Simulation summary

## FeCoB2 [Pmn21]
PBEsol results
d_max from Co to its first coordination shell: 2.109 Å

## tetragonal NiCu₂Hg [P4/mmm]
MACE-MPA-0 (machine-learned potential) results
volume per atom: 13.9 Å3/atom

## tetragonal V₂HfCN₂ [I4/mmm]
PET-OMat-S (machine-learned potential) results
lowest zone-centre optic mode frequency (negative when imaginary): 56.91 cm⁻¹

## orthorhombic ordered InP₀.₄As₀.₆ [Imm2], +2% equibiaxial strain in (010), other strain components zero
PBE results
mean distance to the closest neighbouring atom: 2.649 Å
shortest In–X distance (X in the first shell): 2.616 Å
d_max from In to its first coordination shell: 2.705 Å

## tetragonal LaCuTi₂O₆ [P4/mmm]
MACE-MPA-0 (machine-learned potential) results
remark: without LO-TO splitting
highest optical phonon frequency at Γ: 776 cm⁻¹

## trigonal Zr₅TaC₄ [P3m1], under an applied pressure of 4.5 GPa
r2SCAN results
DOS within ~0.2 eV of E_F: 0.488 states/eV per atom

## rhombohedral RbAsF₆ [R-3]
PBE0@PBE results
calculated lowest direct band-gap energy E_dir: 8.999 eV

## L12 NiAu3 [Pm-3m], +1.5% uniaxial strain along [110]
PBEsol results
volume per atom: 15.7 Å3/atom

## Pb2ZrTiO6 [P4mm]
PBE results
unit cell dimension a: 5.662 Å
unit cell dimension c: 4.443 Å
mass density: 7.573 g/cm^3
mean distance to the closest neighbouring atom: 2.042 Å
d_max from Zr to its first coordination shell: 2.101 Å

## rhombohedral SnSSe [R3m], +1.6% [1-100] uniaxial strain
PBE results
volume per atom: 27.0 Å3/atom

## PbCdS2 [P3m1]
LDA results
electron effective mass m*: 0.37 m₀

## hexagonal ordered NiS₀.₅Se₀.₅ [P-6m2]
PBEsol results
DOS within ~0.2 eV of E_F: 0.631 states/eV per atom
shear modulus (VRH average): 14.74 GPa
VRH Young's modulus: 42.79 GPa
c11: 191.9 GPa
c12: 141.7 GPa
c13: 112.3 GPa